With ωB97X-D3(BJ), we obtain for gaseous RuH(iPr-amd)(CO)2⁺ (doublet, cation of: dicarbonyl(N,N'-diisopropylacetamidinato)hydridoruthenium) a Hirshfeld spin population on the N,N'-diisopropylacetamidinato ligand of 0.86 and a net spin population on each carbon monoxide ligand by Hirshfeld partitioning of 0.01.